{"compound": "Cr at the Σ5 (310)[001] symmetric tilt grain boundary in fcc Cu", "system": "most stable site, one solute atom per 0.81 nm²", "method": "r2SCAN", "minimum Cr-Cu distance from the solute [Å]": 2.66, "Bader charge of the chromium solute [e]": 0.82, "m_Hirshfeld of the Cr solute [Bohr magnetons]": 3.75, "Voronoi volume of the Cr solute [Å³]": 14.7}